DFT results

Crystal & System & Theory & Remark & Solution energy (taking up monoclinic HfO2 and giving off monoclinic ZrO2) [eV per Hf] & Change on doping in the vacuum-level step (face near the dopants minus far face) [eV] \\
\hline
vacuum-separated ZrO$_{2}$ (100) slab containing 6 cation planes and constructed from the non-centrosymmetric orthorhombic structure (space group Pca2_1) & P ∥ c, bare 1×2 surface cell (51 Å²), 1 Hf_Zr in the outermost cation layer & r2SCAN+rVV10 & not checked against measurements; the doped film is only metastable & 0.112 & 0.05 \\